Computed values

(V0.75In0.25)2O3 (space group C2/c, No. 15), randomly substituted solid solution | r²SCAN+U | mean sizes of spin moments in atomic spheres (V) 1.49 μB
CaIr0.75Pt0.25O3 (space group Cmcm, No. 63), randomly substituted solid solution | r2SCAN | mean sizes of spin moments in atomic spheres (Ir) 0.41 μB | mean sizes of spin moments in atomic spheres (O) 0.06 μB
Si0.967W0.033C (space group F-43m, No. 216), randomly substituted solid solution | r2SCAN | mean sizes of spin moments in atomic spheres (W) 0.76 μB
GdTi0.75Sc0.25O3 (space group Pnma, No. 62), randomly substituted solid solution | r²SCAN+U | mean sizes of spin moments in atomic spheres (Gd) 6.83 μB | mean sizes of spin moments in atomic spheres (Ti) 0.66 μB
Fe0.25Al0.75Pt3 (space group Pm-3m, No. 221), randomly substituted solid solution | r2SCAN | mean sizes of spin moments in atomic spheres (Fe) 3.62 μB | mean sizes of spin moments in atomic spheres (Pt) 0.07 μB
GdV0.75Cr0.25O3 (space group Pnma), random alloy | r²SCAN+U | mean sizes of spin moments in atomic spheres (Gd) 6.84 μB | mean sizes of spin moments in atomic spheres (V) 1.51 μB | mean sizes of spin moments in atomic spheres (Cr) 2.43 μB
Ni2Si0.375Ge0.625O4 (space group Fd-3m, No. 227), randomly substituted solid solution | r²SCAN+U | mean sizes of spin moments in atomic spheres (Ni) 1.70 μB | mean sizes of spin moments in atomic spheres (O) 0.07 μB
Mo0.5Mn0.5B (space group Cmcm, No. 63), randomly substituted solid solution | r2SCAN | mean sizes of spin moments in atomic spheres (Mn) 2.70 μB